Calculated properties

WV2C2 in R-3m, rhombohedral; RPA@r2SCAN; formation enthalpy -0.27 eV/atom
Hg6SeS5 in P1, triclinic; r2SCAN+D3(BJ); formation enthalpy -0.29 eV/atom
ordered Hf0.5Ti0.5Ge2 in Amm2, orthorhombic; HSE06; formation enthalpy -0.46 eV/atom
Na2GeClBr3 in Immm, orthorhombic; MACE-MPA-0 (machine-learned potential); formation enthalpy -1.22 eV/atom
LiSnP in R-3m; r²SCAN; formation enthalpy -0.41 eV/atom
Ag2CuAsO4 in I-4, tetragonal; MACE-MPA-0 (machine-learned potential); formation enthalpy -0.77 eV/atom
TaNiCo4 in F-43m, cubic; r2SCAN+rVV10; formation enthalpy -0.05 eV/atom
YCuHfS4 in Imma; PBEsol; formation enthalpy -1.50 eV/atom
MgSnCl6 in R-3, rhombohedral; PET-MAD-S 1.6 (machine-learned potential); formation enthalpy -1.46 eV/atom
BaSnZnSb2 in Cmc21; PET-MAD-S 1.6 (machine-learned potential); formation enthalpy -0.53 eV/atom
InB3P3Sb in P3m1, trigonal; SevenNet-0 (machine-learned potential); formation enthalpy 0.11 eV/atom
Ti2AlCu in P4/mmm, tetragonal; r²SCAN (remark: doubtful: a missing or small moment may come from starting with too little spin, or none); formation enthalpy -0.25 eV/atom
CdAl4Sb4Te in R3m, rhombohedral; HSE06; formation enthalpy -0.34 eV/atom
MgY3O in Pm-3m, cubic; r²SCAN; formation enthalpy -1.33 eV/atom
Hf2SnS4Se2 in P3m1, trigonal; rVV10; formation enthalpy -1.18 eV/atom
In2Au3Sb5 in R3m; MACE-MPA-0 (machine-learned potential); formation enthalpy 0.02 eV/atom